First-principles data

PBEsol+D3 gives an orthorhombic Cd2Hg3Te5(100) slab (Imm2) (d_slab = 4.6 Å) (remark: doubtful: it includes the strain energy of another functional's geometry) a surface energy σ of 0.4 J/m².

AM05 gives hexagonal Hf6RhSn2 (P-62m) a N(E) within ~0.4 eV of E_F of 0.824 states/eV per atom.

mBJ predicts that In on the Ge site (site 1 of 2) in tetragonal SnGe2Si13 (P-42m) (substituted fraction x = 1/4) (remark: doubtful) has a cell spin magnetic moment of 0.333 Bohr magnetons and a maximum local spin moment of 0.037 Bohr magnetons.

SCAN+rVV10 gives a trigonal SrNiTeO6(11-20) slab (P312) (d_slab = 10.0 Å) (remark: doubtful: the cells may be in different spin or electronic states, so their differences needn't come from the stated change) a CBM depth below vacuum of 5.8 eV.

PET-OMat-S (machine-learned potential) gives cubic MnFe2Ge (F-43m) a formation energy per atom of -0.1 eV atom⁻¹.

HSE06 gives Cu4In3AlO8 (P-3m1) a theoretical max. energy gap near E_F of 1.843 eV and a theoretical gap between the highest occupied and lowest unoccupied levels of 1.843 eV.

LDA predicts that a tetragonal InGa3(100) slab (I4/mmm) (d_slab = 10.2 Å) (remark: doubtful) has a N(E) within ~0.2 eV of E_F of 0.428 states/eV per atom.

DD-r²SCANH gives stillwellite-type lead borophosphate a theoretical max. energy gap near E_F of 7.517 eV and a theoretical gap between the highest occupied and lowest unoccupied levels of 7.517 eV.